Formula & Space group & System & Theory & Remark & Result \\
\hline
BiAsS & C2/m & at 1 GPa & HSE06+D3(BJ) & - & lowest optical phonon frequency at Γ (imaginary shown as negative) -87.75 1/cm \\
WSc$_{6}$O$_{12}$ & R-3 & - & r2SCAN meta-GGA & without LO-TO splitting & highest-frequency Γ mode without LO–TO splitting 840 1/cm \\
ZnRu$_{4}$La$_{2}$Ge$_{3}$ & P-4m2 & - & HSE06 hybrid DFT & doubtful: it includes the strain energy of another functional's geometry & ΔH$_{f}$ -0.60 eV/atom \\
NiTa & P4/nmm & - & HSE06 hybrid DFT & - & stiffness matrix element C44 113.4 GPa; VRH Poisson's ratio 0.315; longitudinal sound velocity v$_{l}$ (polycrystalline) 5.066 km s⁻¹; shear sound speed (polycrystalline) 2.631 km s⁻¹; elastic Debye temperature θ$_{D}$ 361.7 K \\
TiSrBaS$_{4}$ & P2$_{1}$/m & - & DFT (PBEsol) & - & m$_{e}$* 1.03 m_0 \\
PbCuSr & I4$_{1}$md & - & HSEsol & without LO-TO splitting & highest-frequency Γ mode without LO–TO splitting 173 1/cm \\
HgZn$_{2}$Au$_{6}$Pt$_{3}$ & Cmm2 & - & r2SCAN meta-GGA & - & ρ 17.51 g/cc; ⟨d$_{NN}$⟩ 2.746 angstrom; length of lattice vector a 4.062 angstrom; cell length b 12.41 angstrom; c-axis length 7.895 angstrom; average distance d$_{avg}$ from Zn to the 12 nearest atoms 2.812 angstrom \\
AlRbTe$_{2}$ & I4/mcm & cell parameters taken from KAlTe$_{2}$ & G0W0+BSE & - & index of refraction n at a wavelength of 589 nm accounting for electron-hole attraction 2.591 \\
TaMo$_{2}$TiSi$_{4}$ & Pmm2 & uniaxially strained by -1.5% along [010] & LAK & - & N(E) within ~0.2 eV of E$_{F}$ 0.436 states/eV per atom \\
Mg$_{2}$Sb$_{2}$S$_{4}$BrCl & Cm & - & r2SCAN meta-GGA & - & atomic volume 23.3 A^3/atom \\
WNbSiC$_{3}$ & P3m1 & (10-10)-plane biaxial strain: +1.6% & HSE06 hybrid DFT & - & atomic volume 12.5 A^3/atom \\
Sc2HfAg & P4/mmm & - & PET-OMat-S (machine-learned potential) & - & stiffness matrix element C44 50.24 GPa; VRH Poisson's ratio 0.297; longitudinal sound velocity v$_{l}$ (polycrystalline) 4.038 km s⁻¹; shear sound speed (polycrystalline) 2.169 km s⁻¹; elastic Debye temperature θ$_{D}$ 258.4 K \\